Simulation summary

low-density amorphous structure of InGaZnO4 at 5.24 grams per cubic centimetre, O atom (neighbours Zn at 2.06 Å (which has 3 O), In at 2.13 Å (5 O), In at 2.15 Å (6 O), In at 2.19 Å (5 O); 3.25 Å from the defect) at interstitial H (charge -1; as H on metal; nearest metals Zn at 1.6 Å, Zn at 1.7 Å, In at 3.3 Å, Zn at 3.4 Å and Zn at 3.4 Å) by r2SCAN ΔSCF (remark: not checked against measurements; a learned potential made the glass; usually not the lowest form at this charge; without the cell's charged background, about 0.2 eV higher per unit of positive charge) -> XPS chemical shift ΔEb of the O 1s level relative to its mean in the defect-free film -0.46 eV
wurtzite AlN (P63mc), vacancy of N next to interstitial H, charge -2, atom: Al with 1 H at 1.63 Å and 3 N at 1.97 to 2.02 Å, 1.6 Å from the defect by r2SCAN (remark: the vacancy's electrons may be shared out unevenly) -> QTAIM atomic charge of Al in the ground state 2.26 e, Al Bader charge variation ΔQ with respect to the perfect lattice -0.14 e